Simulation summary

SevenNet-l3i5 (machine-learned potential) run on LaNi2Ga in R-3m (remark: without LO-TO splitting) finished: highest Γ-point phonon frequency = 230 cm^-1
GGA-PBEsol run on MgNiSi in Pnma finished: density of states within about 0.4 eV of the Fermi energy = 0.369 states/eV per atom
PBEsol+SOC run on Ni2Pt in I4_1/amd, tetragonal finished: net spin moment = 0.5 Bohr magnetons per atom
rVV10 run on PdS6Ta2 in C2/m, monoclinic, C replacing S (site 3 of 3), 1 out of 18 finished: substitution energy E_sub = 3.9 eV